Calculated properties

OH-terminated amorphous Al2O3 (7.2 OH nm⁻²), reaction O-H* + hexyne → O-(hexyne·H)* (hexyne = 3-hexyne), at a gas pressure of 10 Pa, in a 1.11 nm² simulation cell
functional: transition-state theory on optB88-vdW//r²SCAN+rVV10
remark: r2SCAN+rVV10 missed its lab check on sticking probabilities; a lower path may exist; includes a surface proton's move; one patch of a glass that a learned potential made; the slab has a lower form
Arrhenius parameter E_a for the rate constant from the adsorbed state at 250 °C: 1.54 eV
log10 of the rate constant from the adsorbed state in s⁻¹ at 250 °C: -3.7
log10 k_r (reverse reaction, k_r in s⁻¹) at 250 °C: 0.4
log10 of the forward turnover frequency in s⁻¹ at 250 °C, neglecting the reverse reaction: -8.7

Ru substituting for Al at the Σ5 (310)[001] symmetric tilt grain boundary in CsCl-type RuAl, substituting for Al 2.6 Å from the boundary plane, one antisite atom per 0.84 nm²
functional: r²SCAN
remark: not checked against measurements
impurity segregation energy with respect to a substitutional lattice site in bulk RuAl (negative if bound): 0.48 eV

OH-terminated amorphous HfO2 (6.7 OH nm⁻²), reaction HfCl4 → HfCl3* + Cl* at a full inhibitor layer of (dimethylamino)trimethylsilane (bound by SiMe3(NMe2) + H* → SiC3H9* + C2H7N; 2.5 per nm²), less one molecule per cell,, 1.19 nm² periodic slab model
functional: rev-vdW-DF2//r²SCAN+rVV10
remark: not checked against measurements; in the adsorbed product the ligand only bridges to the surface; one patch of a glass that a learned potential made
adsorbed-product state energy with respect to the isolated reactants: -1.78 eV

rutile TiO2 with 1 Al for Ti and 1 interstitial H in 8 formula units, lowest arrangement found, (101) film clamped to the lattice of SnO2, space group P1, the ideal rutile cell's axes, single domain at 0 K and fixed strain
functional: LDA
remark: the same calculation in r2SCAN+rVV10 missed its lab check; for one orientation of the dopants; the cell is polar, so this may be a frozen ferroelectric's response; r2SCAN+rVV10 missed a lab check of how strain shifts anatase's soft mode; undoped rutile TiO2 comes out much too soft
out-of-plane induced polarization at 1 MV/cm (softer sense): 6.40 μC/cm2
ESD (1 MV/cm, field normal to film, softer sense): 3.22 J/cm³

α-gallium(III) nitride, Ca_Ga–H_i complex, charge 0, Cs symmetry, local vibrational mode: the 4th highest of 4, mostly of atoms other than the defect's H, in a phonon gap
functional: r²SCAN
fraction of the mode's kinetic energy on one N atom 1.02 Å from the defect H atom: 0.66
fraction of the mode's kinetic energy on a nearby Ca atom: 0.11
fraction of the mode's kinetic energy localized on the defect's H atom: 0.04
fraction of the mode's kinetic energy on a nearby N atom: 0.02

Ru(CH2CHCHCH2)(PhEt) adsorbed on Ru(0001), PhEt: ethylbenzene
functional: r²SCAN+rVV10//rev-vdW-DF2
remark: the same calculation in rev-vdW-DF2 missed its lab check
adsorption energy E_ads (negative = bound): -3.91 eV
formation energy referenced to solid Ru and gas-phase CH4 and H2: 10.69 eV

Ga3Ta5 (I4/mcm, #140), crystal structure from r2SCAN
functional: r²SCAN with spin–orbit coupling + Boltzmann transport with a constant mean free path
remark: not checked against measurements
Δρ_⊥/ρ_0 (orbital, averaged over three axes, Bλ = 100 T·nm): 2.6 %
Δρ_⊥/ρ_0 (orbital, averaged over three axes, Bλ = 1000 T·nm): 66 %
longitudinal orbital magnetoresistance Δρ/ρ at Bℓ = 100 T nm, averaged over three axes: 1.2 %
longitudinal orbital magnetoresistance Δρ/ρ at Bℓ = 1000 T nm, averaged over three axes: 25 %

bare buckled-dimer Ge(100), p(2×2) cell, following oxygen adsorption to 9.4 × 10¹⁴ cm⁻², in-plane supercell area: 1.28 nm2
functional: r²SCAN+rVV10
remark: a rebuilt layer, which a real surface needn't reach
average Bader effective charge of introduced O bonded to 2 Ge, at least one at a height exceeding 0.6 Å above that O: -1.27 e
⟨d(O–Ge)⟩ for added O with 2-fold Ge coordination and at least one bonded Ge more than 0.6 Å above it: 1.802 angstrom

Si(110), with one H on each top Si atom, etch step (*Si)(*SiH)2SiF + H2O(g) → (*SiH)2SiF(OH) + *SiH (H2O breaking the Si-Si back bond), 1.25 nm² cell
functional: HSE06-D3(BJ)//r²SCAN+rVV10
remark: r2SCAN+rVV10 missed its lab check on barriers; a higher saddle may lie on the way
E(TS) − E(adsorbed reactants): 1.27 eV
ΔE‡ measured from the separated reactants: 1.06 eV
reverse barrier: 1.46 eV

gaseous W(C5H4tBu)2O, from the crystal with space group C2/c, 2 formula units per primitive cell, hypothetical packing copied from the Mo analogue
functional: rev-vdW-DF2
electric dipole moment: 2.79 D
mean W–O bond distance: 1.751 angstrom
mean W–C bond distance: 2.381 angstrom

amorphous In-Ga-Zn oxide (In:Ga:Zn = 2:1:1), Ga atom (bonded to 4 O; 3.77 Å from the defect) at interstitial H (charge -1; as a hydroxyl; nearest metals Zn at 2.5 Å, Zn at 2.6 Å, In at 2.6 Å, In at 2.8 Å and Ga at 2.8 Å)
functional: LAK on r²SCAN geometries
remark: such values missed their lab check; a learned potential made the glass; metals trap two of the electrons, and in HSE06 such forms are almost never as stable as charge +1; includes a lasting rearrangement of the glass
⁷¹Ga NMR quadrupolar coupling parameter C_Q: 11.5 MHz

the gas-phase reaction TiCpH3 → TiCpH2 + H
functional: a collision-limit estimate on ωB97M-V//PBE0-D3(BJ)
remark: not checked against measurements
log10 of an upper bound on the high-pressure rate constant in s⁻¹ at 200 °C: -7.1
log10 of an upper bound on the high-pressure rate constant in s⁻¹ at 300 °C: -2.7
log10 of an upper bound on the high-pressure rate constant in s⁻¹ at 400 °C: 0.4

zinc-blende boron monophosphide, point defect In_B, defect conc. 1E20/cm³, charge 0
functional: PBEsol (partly with r²SCAN force constants) + T-matrix and Boltzmann transport
remark: the same calculation in r2SCAN missed its lab check; from a small supercell, whose images affect the defect strongly
κ_L (300 K, defect mass perturbation only): 141 W/m·K
κ_L (300 K, defect IFC perturbation only): 242 W/m·K

reaction BCl3(NH3)(g) + e⁻ → BCl3⁻(g) + NH3⁺(g) + e⁻
functional: PBE0-D3(BJ)//ωB97X-D3(BJ)
remark: not checked against measurements
minimum energy thermochemically required for the reaction at 0 K: 10.46 eV

amorphous In-Ga-Zn-O (In:Ga:Zn = 4:2:3), O atom (bonded to 2 In, 1 Ga and 1 Zn; 3.32 Å from the defect) at interstitial H (charge -1; as a hydroxyl; nearest metals In at 2.3 Å, Zn at 2.5 Å, In at 2.6 Å, Zn at 2.8 Å and In at 2.9 Å)
functional: LAK on r²SCAN geometries
remark: such values missed their lab check; a learned potential made the glass; metals trap two of the electrons, and in HSE06 such forms are almost never as stable as charge +1; includes a lasting rearrangement of the glass
¹⁷O C_Q: -1.96 MHz

Cl/GaAs(110) with 4.4 Cl atoms nm⁻² adsorbed on the originally clean surface, in-plane supercell area: 1.35 nm2
functional: r²SCAN+rVV10
remark: a rebuilt layer, which a real surface needn't reach
mean net atomic charge (Bader) before modification, surface Ga that gains 1 added Cl neighbours: 0.70 e
mean QTAIM (Bader) atomic charge of surface Ga in the modified surface, 1 added Cl attached: 1.01 e
avg. Ga-As back bond length, surface before modification, intact bonds, surface Ga with 1 added Cl: 2.438 angstrom
average backbond length to As after the modification for surface Ga bound to 1 of the added Cl (intact backbonds only): 2.472 angstrom